formula; space group; case; theory; remark; valence band maximum below the vacuum level [eV]
orthorhombic Na3Ca2TaO6 (sodium calcium tantalum oxide); Fddd; (001) surface, 4.9 Å thick film; HSE06; -; 4.29
Rb2SnZn2Te4; C2/m; (010) surface, 6.7 Å film; r²SCAN; -; 3.26
MgS2; Pa-3; (001) surface, 12.1 Å film; PBEsol; -; 5.58
MgCdZn3Te5; -; (010) film, about 9 Å thick (on the ordered crystal's own axes); HISS; -; 6.12
(100)-oriented orthorhombic KNOF2 surface; Pnma; 10.3 Å thick film; PBEsol; -; 6.72
(001)-oriented monoclinic Ba2CuP2O8 surface; C2/m; 19.8 Å thick film; HISS; not the ground state; 7.37
orthorhombic Na3Ca2BiO6 (sodium calcium bismuth oxide); Fddd; (001) surface, 14.9 Å thick film; HSE06; -; 5.06
(10-10)-oriented rhombohedral MgCN2 surface; R-3m; 7.5 Å thick film; HSE06; -; 4.39
MgAg2GeSe4; I-4; (100) surface, 8.9 Å film; HISS; -; 6.76
trigonal Ba2MgF6 (barium magnesium fluoride); P-3m1; (10-10) surface, 5.0 Å thick film; HSE06; -; 6.85
(010)-oriented monoclinic Sr2ZnNAs surface; P2_1/m; 8.0 Å thick film; MS-PBEl; -; 3.39
(110)-oriented orthorhombic LaInOSe2 surface; Aem2; 5.3 Å thick film; HISS; -; 6.27
monoclinic Sc2Zr2O7 (scandium zirconium oxide); C2/m; (010) surface, 4.4 Å thick film; LDA; -; 6.31
CsBeF3; P212121; (001) surface, 6.5 Å film; r²SCAN; -; 7.49
Rb4BeP2; R-3m; (11-20) surface, 14.4 Å film; HSE06; -; 2.71
InGaAs2; Pmc21; (010) surface, 14.4 Å film; PBEsol; -; 4.76
KCl2; C2/m; (010) surface, 4.3 Å film; r²SCAN; -; 6.65
(010)-oriented monoclinic ordered YSc0.5Ga0.5N2 surface; C2/m; 8.1 Å thick film; PBEsol; -; 3.55
(100)-oriented orthorhombic ordered AlP0.4Sb0.6 surface; Imm2; 4.2 Å thick film; r²SCAN; -; 5.71
(010)-oriented monoclinic ordered PbSe0.5Te0.5 surface; C2/m; 4.4 Å thick film; LDA; -; 5.01
KLiCrO4; I-4; (100) surface, 8.3 Å film; HSE06; -; 7.81
(101)-oriented scheelite-type YVO4 surface; I4_1/a; 13.7 Å thick film; PBEsol; -; 5.97
orthorhombic KCd2F5 (potassium cadmium fluoride); Immm; (100) surface, 8.7 Å thick film; r²SCAN; -; 7.13
LuYO4; -; (010) film, about 7 Å thick (on the ordered crystal's own axes); PBEsol; -; 4.23